DFT results

We ran r²SCAN+rVV10 on C16H11BrN2O3 [P-1, #2] and found that its mean atomic volume is 10.1 Å³ per atom.
We ran DFT-r2SCAN on Sr5In2Al3Sn [P-6m2] and found that its mean atomic volume is 30.1 Å³ per atom.
We ran DFT-r2SCAN on Ba2MgAu3As4 [P-4m2, #115] and found that its mean atomic volume is 23.5 Å³ per atom.
We ran DFT-r2SCAN on ScAsSe [I4/mmm, #139] and found that its mean atomic volume is 19.7 Å³ per atom.